Br5Rb4Tl in I4/m
functional: r2SCAN + spin-orbit coupling
valence-band spin splitting: 0.00 meV
linear-in-k valence-band spin-splitting parameter: 0.00 eV Å
conduction-band spin splitting: 0.00 meV
spin-splitting coefficient α for conduction electrons: 0.00 eV Å